{"formula": "theta-Al2O3", "sg": "C2/m", "case": "Mg on Al's site next to Si on Al's site, charge +1, spin 1/2, on the Al site with 4 O at a mean 1.77 Å and the Al site with 6 O at a mean 1.93 Å, about C1 symmetry, nucleus: O with 3 Al at 1.76 to 1.89 Å, 2.96 Å from the atom with the most spin", "xc": "DFT-HSE06", "remark": "HSE06, which gave the structure, may spread the hole too far", "site-projected net spin of p character (PAW sphere) [electrons]": 0.030}
{"formula": "HfZrO4", "sg": "Pc", "case": "C on O's site next to Ta on Hf's site, polar orthorhombic phase, Hf and Zr in alternate (001) planes, charge 0, spin 1/2, on the O site with 2 Hf and 1 Zr at a mean 2.11 Å, about C1 symmetry, nucleus: O with 2 Hf at 2.05 to 2.15 Å and 1 Zr at 2.14 Å, 2.72 Å from the atom with the most spin", "xc": "DFT-HSE06", "remark": "this charge is never the stable one", "site-projected net spin of p character (PAW sphere) [electrons]": 0.030}
{"formula": "wurtzite aluminum nitride", "sg": "P6_3mc, hexagonal", "case": "lithium-on-aluminum substitution (LiAl), charge 0, spin 1, about Cs symmetry, nucleus: N with 3 Al at 1.83 to 1.86 Å and 1 Li at 1.90 Å, 3.32 Å from the atom with the most spin, mean of 2 alike", "xc": "DFT-HSE06", "site-projected net spin of p character (PAW sphere) [electrons]": 0.061}
{"formula": "monoclinic hafnia", "case": "aluminum-silicon pair (AlHf–SiHf), charge 0, spin 1/2, about C1 symmetry, nucleus: O with 1 O at 2.13 Å and 3 Hf at 2.14 to 2.20 Å, with the most spin", "xc": "DFT-HSE06", "remark": "a lower, rearranged state exists", "site-projected net spin of p character (PAW sphere) [electrons]": 0.496}
{"formula": "magnesia (MgO)", "sg": "Fm-3m, cubic", "case": "technetium-on-magnesium substitution (TcMg), charge +2, spin 3/2, about Oh symmetry, nucleus: O with 1 Tc at 2.02 Å and 5 Mg at 2.15 to 2.24 Å, 2.02 Å from the atom with the most spin, mean of 6 alike", "xc": "DFT-HSE06", "site-projected net spin of p character (PAW sphere) [electrons]": 0.056}
{"formula": "monoclinic gallium(III) oxide", "case": "fluorine-iron pair (FO–FeGa), charge +1, spin 5/2, on the O site with 3 Ga at a mean 1.91 Å and the Ga site with 6 O at a mean 2.00 Å, about C1 symmetry, nucleus: O with 2 Ga at 1.84 to 1.96 Å and 1 Fe at 1.93 Å, 1.93 Å from the atom with the most spin", "xc": "DFT-HSE06", "site-projected net spin of p character (PAW sphere) [electrons]": 0.118}
{"formula": "m-zirconium dioxide", "case": "lanthanum-niobium pair (LaZr–NbZr), charge +1, spin 1/2, about C1 symmetry, nucleus: O with 2 Zr at 2.06 to 2.11 Å, 1 O at 2.10 Å and 1 La at 2.36 Å, 2.1 Å from the atom with the most spin", "xc": "DFT-HSE06", "remark": "a lower, rearranged state exists", "site-projected net spin of p character (PAW sphere) [electrons]": 0.408}
{"formula": "tetragonal rutile stannic oxide", "case": "yttrium-on-tin substitution (YSn), charge +1, spin 1, about C2v symmetry, nucleus: O with 2 Sn at 2.16 Å and 1 Y at 2.40 Å, with the most spin, mean of 2 alike", "xc": "DFT-HSE06", "site-projected net spin of p character (PAW sphere) [electrons]": 0.708}
{"formula": "α-quartz silicon dioxide", "case": "boron-zirconium pair (BSi–ZrSi), charge 0, spin 1/2, about C1 symmetry, nucleus: O with 1 B at 1.48 Å and 1 Zr at 2.06 Å, with the most spin", "xc": "DFT-HSE06", "site-projected net spin of p character (PAW sphere) [electrons]": 0.497}
{"formula": "h-BN", "sg": "P63/mmc", "case": "C on B's site next to a vacancy of N, at the measured lattice, charge -1, spin 1/2, about C1 symmetry, nucleus: N with 2 B at 1.47 to 1.56 Å and 1 C at 1.60 Å, 1.6 Å from the atom with the most spin", "xc": "DFT-HSE06", "remark": "this charge is never the stable one", "site-projected net spin of p character (PAW sphere) [electrons]": 0.022}
{"formula": "wurtzite gallium(III) nitride", "sg": "P6_3mc, hexagonal", "case": "iron-indium pair (FeGa–InGa), charge +1, spin 2, about Cs symmetry, nucleus: N with 1 Fe at 1.94 Å and 3 Ga at 1.98 to 1.99 Å, 1.94 Å from the atom with the most spin", "xc": "DFT-HSE06", "site-projected net spin of p character (PAW sphere) [electrons]": 0.048}
{"formula": "hexagonal lanthana", "case": "oxygen-oxygen pair (O_i–O_i), charge -1, spin 1/2, about C1 symmetry, nucleus: O with 4 La at 2.34 to 2.41 Å and 2 O at 2.41 to 2.56 Å, 2.41 Å from the atom with the most spin", "xc": "DFT-HSE06", "remark": "this charge is never the stable one", "site-projected net spin of p character (PAW sphere) [electrons]": 0.116}
{"formula": "bixbyite yttria", "case": "fluorine-vacancy pair (FO–VY), charge -1, spin 1/2, on the Y site with 6 O at a mean 2.28 Å, about C1 symmetry, nucleus: O with 3 Y at 2.28 to 2.40 Å, with the most spin", "xc": "DFT-HSE06", "remark": "this charge is never the stable one", "site-projected net spin of p character (PAW sphere) [electrons]": 0.686}